Calculated properties

Cleavage through a sheet of Hf on Co sites in the (111) plane of CoSi2 (Fm-3m) (fluorite-type structure, 2.05 Hf per nm² or 1 per 4 primitive cells of the plane, neutral cell, cut between atomic planes 1.53 Å apart, with Si outermost on both sides) was studied in r2SCAN+rVV10 on r2SCAN geometries (remark: not checked against measurements), where its change in rigid work of separation per Hf atom relative to the pure crystal equals -0.84 eV, its peak cohesive stress in unrelaxed cleavage, approximated by the stress at r2SCAN's peak-stress opening equals 29.6 GPa and its relative change in cohesive strength vs. the pure crystal (estimated at the r2SCAN peak-stress separation) equals -7.0 %. Within PBEsol on rescaled r2SCAN geometries, (111) cleavage through a layer of substitutional Hf on Rh sites in rhodium metal (Rh) (Fm-3m, No. 225) (Hf areal density 4.0 nm⁻², i.e. 1 per 4 in-plane primitive cells, uncharged cell, interlayer spacing 2.19 Å at the cut) (remark: not checked against measurements; may be of another magnetic state) is found to have a change in rigid work of separation per Hf atom relative to the pure crystal of 0.05 eV, a peak cohesive stress in unrelaxed cleavage, approximated by the stress at r2SCAN's peak-stress opening of 36.1 GPa and a relative change in cohesive strength vs. the pure crystal (estimated at the r2SCAN peak-stress separation) of -4.7 %.